An O atom (bonded to 2 Ga and 2 Zn at 1.89 to 2.15 Å) in amorphous InGaZnO4 (cooled at 270 K/ps) (defect-free, quenched sample 7) was studied in r²SCAN with semicore states (remark: such values missed their lab check; a learned potential made the glass), where its ¹⁷O quadrupole coupling constant (C_Q) equals -2.41 MHz.